Formula, Case, Functional, Remark, Result
InGaZnO4 (amorphous), "O atom (bonded to 2 Ga and 1 Zn; 2.51 Å from the defect) at an O vacancy holding two H (charge 0; as two H on metals; the missing O was bonded to 3 In and 1 Ga; nearest metals Ga at 1.7 Å, In at 2.1 Å, In at 2.3 Å, In at 2.6 Å and Zn at 3.4 Å)", LAK on r2SCAN geometries, such values missed their lab check; a learned potential made the glass, NQCC C_Q for ¹⁷O 5.08 MHz
amorphous 2:1:1 indium-gallium-zinc oxide, "O atom (bonded to 2 In, 1 Ga and 1 Zn at 1.92 to 2.56 Å), pristine structure from quench run 1", r2SCAN, such values missed their lab check; a learned potential made the glass, NQCC C_Q for ¹⁷O 3.70 MHz; η (EFG) 0.58
amorphous gallium-zinc oxide (1:2 Ga:Zn), "O atom (bonded to 2 Ga and 1 Zn; to 2 Ga and 2 Zn without the defect; 3.30 Å from the defect) at an O vacancy (charge 0; the missing O was bonded to 1 Ga and 2 Zn; nearest metals Ga at 1.5 Å, Zn at 1.6 Å, Zn at 2.0 Å, Ga at 3.1 Å and Zn at 3.6 Å)", LAK on r2SCAN geometries, such values missed their lab check; a learned potential made the glass, NQCC C_Q for ¹⁷O 4.18 MHz
amorphous indium-gallium oxide (2:1 In:Ga), "O atom (bonded to 3 In; to 3 In and 1 Ga without the defect; 2.90 Å from the defect) at interstitial H (charge +1; as a hydroxyl; nearest metals In at 2.6 Å, In at 2.6 Å, In at 2.9 Å, In at 3.2 Å and Ga at 3.4 Å)", HSE06 on r2SCAN geometries, such values missed their lab check; a learned potential made the glass, NQCC C_Q for ¹⁷O 2.46 MHz
amorphous 2:2:1 indium-gallium-zinc oxide, "O atom (bonded to 2 Ga and 1 Zn; to 1 In, 2 Ga and 1 Zn without the defect; 3.34 Å from the defect) at interstitial H (charge +1; as a hydroxyl; nearest metals Ga at 2.4 Å, Ga at 2.4 Å, In at 2.9 Å, In at 3.1 Å and Ga at 3.1 Å)", HSE06 on r2SCAN geometries, such values missed their lab check; a learned potential made the glass, NQCC C_Q for ¹⁷O 4.59 MHz
amorphous 4:1:1 indium-gallium-zinc oxide, "O atom (bonded to 1 In, 2 Ga and 1 Zn; 2.73 Å from the defect) at an O vacancy (charge +2; the missing O was bonded to 2 In and 2 Zn; nearest metals In at 2.0 Å, Zn at 2.4 Å, In at 2.7 Å, Zn at 2.8 Å and In at 3.4 Å)", HSE06 on r2SCAN geometries, such values missed their lab check; a learned potential made the glass; includes a lasting rearrangement of the glass, NQCC C_Q for ¹⁷O 1.98 MHz
amorphous 4:2:3 indium-gallium-zinc oxide, "O atom (bonded to 1 In, 2 Ga and 1 Zn at 1.96 to 2.40 Å), pristine structure from quench run 5", LAK on r2SCAN geometries, such values missed their lab check; a learned potential made the glass, NQCC C_Q for ¹⁷O -2.09 MHz
amorphous 1:2:1 indium-gallium-zinc oxide, "O atom (bonded to 1 Ga and 2 Zn; 1.53 Å from the defect) at interstitial H (charge -1; as a hydroxyl; nearest metals Zn at 2.4 Å, Ga at 2.5 Å, Zn at 2.6 Å, Ga at 2.7 Å and Zn at 2.7 Å)", HSE06 on r2SCAN geometries, "such values missed their lab check; a learned potential made the glass; it may ionize in a larger cell; metals trap two of the electrons, and in HSE06 such forms are almost never as stable as charge +1", NQCC C_Q for ¹⁷O 4.88 MHz
amorphous In-Zn oxide (In:Zn = 1:1), "O atom (bonded to 4 In; 3.28 Å from the defect) at an O vacancy (charge +2; the missing O was bonded to 3 In and 1 Zn; nearest metals In at 2.1 Å, Zn at 2.5 Å, In at 2.6 Å, In at 2.6 Å and In at 3.5 Å)", LAK on r2SCAN geometries, such values missed their lab check; a learned potential made the glass; includes a lasting rearrangement of the glass, NQCC C_Q for ¹⁷O -2.30 MHz
amorphous In-Ga oxide (In:Ga = 3:1), "O atom (bonded to 3 In; 3.86 Å from the defect) at interstitial H (charge -1; as a hydroxyl; nearest metals In at 2.7 Å, In at 2.7 Å, In at 2.7 Å, Ga at 2.8 Å and In at 3.2 Å)", HSE06 on r2SCAN geometries, "such values missed their lab check; a learned potential made the glass; metals trap two of the electrons, and in HSE06 such forms are almost never as stable as charge +1; includes a lasting rearrangement of the glass", NQCC C_Q for ¹⁷O 3.89 MHz
amorphous gallium-zinc oxide (5:1 Ga:Zn), "O atom (bonded to 3 Ga; 3.70 Å from the defect) at interstitial H (charge +1; as a hydroxyl; nearest metals Ga at 2.5 Å, Ga at 2.5 Å, Zn at 2.5 Å, Zn at 2.5 Å and Ga at 2.6 Å)", HSE06 on r2SCAN geometries, such values missed their lab check; a learned potential made the glass; includes a lasting rearrangement of the glass, NQCC C_Q for ¹⁷O 5.38 MHz
amorphous In-Ga-Zn oxide (In:Ga:Zn = 3:1:1), "O atom (bonded to 1 In, 1 Ga and 2 Zn at 1.94 to 2.15 Å), defect-free, quenched sample 1", LAK on r2SCAN geometries, such values missed their lab check; a learned potential made the glass, NQCC C_Q for ¹⁷O -2.92 MHz
amorphous 3:1:2 indium-gallium-zinc oxide, "O atom (bonded to 2 In and 2 Zn at 1.96 to 2.23 Å), pristine structure from quench run 3", r2SCAN, such values missed their lab check; a learned potential made the glass, NQCC C_Q for ¹⁷O -2.13 MHz; η (EFG) 0.76
amorphous 1:4:1 indium-gallium-zinc oxide, "O atom (bonded to 1 In, 1 Ga and 1 Zn; 3.08 Å from the defect) at interstitial H (charge +1; as a hydroxyl; nearest metals In at 2.5 Å, In at 2.7 Å, Ga at 3.0 Å, In at 3.2 Å and In at 3.3 Å)", HSE06 on r2SCAN geometries, such values missed their lab check; a learned potential made the glass, NQCC C_Q for ¹⁷O 5.46 MHz
In2O3 (amorphous), "O atom (of a hydroxyl; neighbours In at 2.18 Å (which has 6 O), In at 2.18 Å (5 O), In at 2.57 Å (6 O); H at 0.970 Å; 0.97 Å from the defect) at interstitial H (charge +1; as a hydroxyl; nearest metals In at 2.6 Å, In at 2.6 Å, In at 2.8 Å, In at 2.8 Å and In at 3.5 Å)", LAK on r2SCAN geometries, such values missed their lab check; a learned potential made the glass, NQCC C_Q for ¹⁷O -6.25 MHz; η (EFG) 0.65
amorphous 10:1:1 indium-gallium-zinc oxide, "O atom (bonded to 4 In; 2.52 Å from the defect) at interstitial H (charge +1; as a hydroxyl; nearest metals In at 2.5 Å, In at 2.7 Å, Zn at 2.7 Å, In at 2.9 Å and In at 3.1 Å)", r2SCAN, such values missed their lab check; a learned potential made the glass, NQCC C_Q for ¹⁷O 1.58 MHz; η (EFG) 0.57